Computed values

1. AlI3 adsorbed on the Rh-precovered (15.8 nm⁻²), Al/Rh-terminated (110) surface of RhAl, 1.01 nm² cell: rev-vdW-DF2 (remark: the surface itself rearranges; a bond is so stretched that an adsorbate may be little more than its pieces; an adsorbed state may be short-lived; it may split as it lands; a ligand has nearly left the adsorbed molecule) minimum adsorbate–surface Al–Rh distance 2.40 Å, minimum adsorbate–surface I–Rh distance 2.61 Å, longest Al-I bond length in the adsorbate 3.13 Å
2. m-hafnium dioxide, carbon–titanium defect pair (C_O–Ti_Hf), charge -1, spin 1/2, on the O site with 4 Hf at a mean 2.20 Å, about C1 symmetry, nucleus: O with 3 Hf at 2.04 to 2.15 Å, 2.93 Å from the atom with the most spin: r2SCAN on HSE06 geometries (remark: this charge is never the stable one; in a test radical the isotropic part was over 25% off the all-electron value) ¹⁷O isotropic hyperfine coupling constant -9.79 MHz, A_dip(¹⁷O) (A∥ = A_iso + 2A_dip) -4.27 MHz
3. amorphous multicomponent oxide with In, Ga and Zn cations in a mole ratio of 3:2:1, Ga atom (bonded to 5 O; 2.29 Å from the defect) at an O vacancy (charge +2; the missing O was bonded to 1 In, 2 Ga and 1 Zn; nearest metals In at 2.3 Å, Ga at 2.3 Å, Ga at 2.4 Å, Zn at 2.9 Å and Ga at 3.0 Å): HSE06 on r2SCAN geometries (remark: such values missed their lab check; a learned potential made the glass; the sign means little, as η is near 1) ⁷¹Ga quadrupolar coupling constant C_Q -23.0 MHz
4. encounter complex in the gas-phase protolytic reaction of W(CH3O)3Cl2 with CH3OH yielding W(CH3O)4Cl and HCl, doublet: PBE0-D3(BJ)//ωB97X-D3(BJ) (remark: not checked against measurements; strong spin-orbit coupling is left out) ΔH_298 with respect to the isolated reactants -80.2 kJ/mol
5. (111)-oriented TiN with one NH on every N site of the next growth layer, surface Ti atom (bonded to 3 N, and to 2 O of the adsorbate; 0.9 Å above the adsorbate-free surface's top heavy atom) beside intact adsorbed RuO4, coverage 1.08 per nm²: r2SCAN ΔSCF on r2SCAN+rVV10 geometries (remark: its lab check passed, but had no case like this; an idealized termination; its calibration, in a metal, may not carry over; a bond of the surface opens) E_B(Ti 2p3/2) (E_F = 0, calibrated to one experimental line) 455.74 eV
6. As2Se3 (amorphous), reaction As-As + H2 → As-H + H-As of one molecule with one As-As bond, at one 2.51 Å bond picked for a low transition state and as typical, with the attacked As bonded to 1 Se and 2 As, and the leaving As to 2 Se and 1 As at angles of 89° and 107° to the bond, at the transition state: r2SCAN+rVV10 (remark: a learned potential made the glass; other bonds change too) Bader charge on As at the site of attack 0.17 e, Bader charge of the leaving arsenic 0.50 e, Bader charge q of the attacking H from the incoming molecule 0.05 e, AIM charge on the hydrogen atom being transferred -0.24 e
7. AlH(CH3)2* → AlH(CH3)* + CH3* on Cl-precovered (6.6 nm⁻²) Al/Co-terminated CoAl(110), 0.91 nm² cell: rev-vdW-DF2 (remark: this method missed its lab check on clean surfaces' barriers; a bond is so stretched that an adsorbate may be little more than its pieces; an adsorbed state may be short-lived; the barrier may be too high, as the path starts above the reactants' lowest state; further bonds break past the saddle) E_a of the reverse step, with the products adsorbed apart as the reference 0.68 eV
8. In-on-Hf substitutional defect near the amorphous HfO2/amorphous InGaZn4O7 heterointerface, 0.6 Å into the amorphous HfO2 from interface 2, at a site bonded to 7 O: HSE06 (remark: one site in one model) spin-only total magnetic moment of the supercell, charge state 0 1 μB, In–O bond length, the shortest bond of the In atom, in charge state 0 2.091 Å, intrinsic atomic orbital (IAO) partial charge of In in charge state 0 1.11 e, maximum Hirshfeld spin moment on a single atom (O), charge state 0 0.50 μB
9. aqueous cleavage of the Sn-O bond of Sn(CH3)(OH)2-OSn(OH)2CH3 (a cluster model of a tin-oxo resist) by water (helped by NH3), 3 further explicit waters, etchant at 1 mol/L, hydrolysis: PBE0-D3(BJ)/SMD//B3LYP-D4 (remark: this method missed its lab check; the metal has fewer neighbors than in many solids, so may react far more easily than its film; the metal may hold too few waters; ωB97M-V's barriers on metals are below measured ones; forms with a further bridge, which can be much lower, were left out) ΔG‡ at 25 °C (maximum rise in G from the reactants or any prior minimum) 38.2 kJ/mol, decadic logarithm of the Eyring–Polanyi rate per bond in s⁻¹ at 25 °C with etchant at 1 mol dm⁻³ 6.1
10. gallium zinc oxide (amorphous, 5 Ga per 1 Zn), O atom (bonded to 3 Ga and 1 Zn; to 2 Ga and 1 Zn without the defect; 3.37 Å from the defect) at an O vacancy with one H 2.1 Å away (charge -1; as H on metal; the missing O was bonded to 3 Ga; the metals nearest to the vacant site are Ga at 1.5 Å, Ga at 1.7 Å, Ga at 2.5 Å, Ga at 3.5 Å and Zn at 3.5 Å): LAK on r2SCAN geometries (remark: such values missed their lab check; a learned potential made the glass; metals trap two of the electrons) ¹⁷O quadrupole coupling C_Q (eQV_zz/h) -2.70 MHz
11. wurtzite zinc(II) oxide, phosphorus substituting for oxygen (P_O), net spin 0 μB at charge +7 and 1 μB at charge +6: r2SCAN + one-dimensional multiphonon theory with HSE06 coupling (remark: it has rearranged away from the named sites; the same atoms are lower as another defect; an unsure charge correction; one vibration describes it poorly; one charge would lose its carrier to a band; from an extrapolated curve; other routes probably dominate; such values missed their lab check badly, and real capture can be far faster) direct multiphonon electron capture cross-section at 300 K, charge state +7 4e-15 cm²
12. gas-phase reaction Sn(CH3O)(CH3)3 + CH3OH → Sn(CH3O)2(CH3)2 + CH4: transition-state theory with Eckart tunneling on r2SCAN-D4//ωB97X-D3(BJ) (remark: the same calculation in ωB97M-V missed its lab check on rates) log₁₀ of the second-order rate constant (cm³ molecule⁻¹ s⁻¹) in the infinite-pressure limit at 100 °C -27.7, log₁₀ of the second-order rate constant (cm³ molecule⁻¹ s⁻¹) in the infinite-pressure limit at 200 °C -25.0, log₁₀ of the second-order rate constant (cm³ molecule⁻¹ s⁻¹) in the infinite-pressure limit at 300 °C -23.2, log₁₀ of the second-order rate constant (cm³ molecule⁻¹ s⁻¹) in the infinite-pressure limit at 400 °C -21.8
13. bond scission of adsorbed BF2 that gives BF* and F* on iridium (100): rev-vdW-DF2 (remark: this method missed its lab check) transition-state energy relative to the adsorbed reactant 0.79 eV
14. indium zinc oxide (amorphous, 1 In per 2 Zn), O atom (of a hydroxyl; neighbours Zn at 1.99 Å (which has 4 O), Zn at 2.03 Å (4 O), Zn at 2.12 Å (6 O); H at 0.986 Å; 0.99 Å from the defect) at interstitial H (charge +1; as a hydroxyl; nearest metals Zn at 2.3 Å, Zn at 2.4 Å, In at 2.5 Å, Zn at 2.5 Å and Zn at 2.6 Å), 1 eV broadening, energy scale calibrated to ZnO's measured peak: LAK with a full core hole on r2SCAN geometries (remark: such values missed their lab check; a learned potential made the glass) X-ray absorption onset E_onset at the O K edge (0.25 Mb criterion) 533.65 eV, centre of gravity of the oxygen K-edge X-ray absorption spectrum over 528–548 eV 539.62 eV, energy position E_max of the only O K-edge XAS maximum 539.1 eV
15. H2O2 + SiF2(OH)(CH2SiH3) → H2O + SiF2(OH)(OCH2SiH3) (in water), undissociated molecules at 1 mol/L in pure water, no explicit solvent: ωB97M-V/C-PCM//B3LYP-D4 (remark: checked against only a few measurements) Gibbs free energy of reaction at 25 °C -298.4 kJ/mol
16. Si-O bond breaking by HF2⁻(aq) in SiO2 modeled as a Si(OH)2F-OSiH3 cluster, 2 further explicit waters, etchant at 1 mol/L, associative path: B3LYP-D4/C-PCM (remark: this method missed its lab check; rough, as its top isn't a saddle) free energy difference at 25 °C between the two points that fix the ωB97M-V barrier (upper minus lower) 41.2 kJ/mol
17. amorphous multicomponent oxide with In, Ga and Zn cations in a mole ratio of 5:1:6, In atom (bonded to 6 O; 2.65 Å from the defect) at interstitial H (charge +1; as a hydroxyl; nearest metals Ga at 2.4 Å, In at 2.6 Å, Zn at 2.9 Å, In at 3.1 Å and In at 3.2 Å): r2SCAN (remark: such values missed their lab check, which had only other elements; a learned potential made the glass) QCC C_Q for In-115 -266 MHz, asymmetry parameter of the nuclear quadrupole interaction 0.38
18. layered hexagonal (held flat) Al0.75Sc0.25N with Mg on 8.33% of the cation sites and Hf on 8.33% of the cation sites, stress-free, one quasi-random Al28Sc12Hf4Mg4N48 cell: LDA (remark: not checked against measurements) energy difference from the wurtzite phase, E − E_wurtzite 8.1 meV per formula unit
19. a single Zr adatom at a B step (with a triangular microfacet) of Al(111): RPBE (remark: the same calculation in r2SCAN+rVV10 missed its lab check on metal adatoms; the adatom is metastable, as it's lower once it enters or rearranges the surface) adatom adsorption energy at the lower step edge, referenced to the isolated atom (negative if bound) -4.984 eV
20. HCO* on O-precovered Ru(0001), 5.9 O nm⁻², 1.02 nm² cell: r2SCAN+rVV10//rev-vdW-DF2 (remark: the same calculation in rev-vdW-DF2 missed its lab check on clean surfaces) formation energy referenced to gas-phase CH4, H2O and H2 1.29 eV
21. pristine GaAs(110) surface with −1.5% strain applied in the surface plane, reaction PH3(g) → PH2* + H* (dissociative adsorption; PH2 goes to the Ga atom and H to the As atom) at two bonded surface atoms (bare Ga and bare As), 1.31 nm² cell: r2SCAN+rVV10 formed P-Ga bond length in the final state (FS) 2.33 Å, formed H-As bond length in the final state (FS) 1.51 Å
22. the reaction MoO2I2* + Al* → MoO2I* + AlI* on Mo(111): harmonic transition-state theory on RPBE//rev-vdW-DF2 (remark: a bond is so stretched that an adsorbate may be little more than its pieces; the barrier may be far too high, as the path may not begin at the reactant's lowest pose) log10 of the forward rate constant in s⁻¹ at 200 °C, per site at unit coverages 2.5, log10 of the forward rate constant in s⁻¹ at 300 °C, per site at unit coverages 4.3, log10 of the forward rate constant in s⁻¹ at 400 °C, per site at unit coverages 5.5
23. outward diffusion of C at the ferromagnetic Co(0001) surface, 2.1 C atoms/nm², from its most stable site up to 2.15 Å deep to that on the surface: rev-vdW-DF2 + harmonic transition-state theory (remark: this method missed its lab check) base-10 logarithm of the rate constant in s⁻¹ at 200 °C 1.4, base-10 logarithm of the rate constant in s⁻¹ at 300 °C 3.5, base-10 logarithm of the rate constant in s⁻¹ at 400 °C 4.9
24. reaction TaH3Cp2* + H* → TaH2Cp2* + H2* on N-terminated ε-TaN(10-11): harmonic transition-state theory on rev-vdW-DF2 (remark: this method missed its lab check on barriers; an adsorbate's ring lies on the surface, and has nearly left its metal; the barrier may be far too high, as the path may not begin at the reactant's lowest pose; no saddle, and the path may rise further; a reactant or product has no intact minimum) log10 of the forward rate constant in s⁻¹ at 200 °C, per site at unit coverages -16.6, log10 of the forward rate constant in s⁻¹ at 300 °C, per site at unit coverages -11.1, log10 of the forward rate constant in s⁻¹ at 400 °C, per site at unit coverages -7.3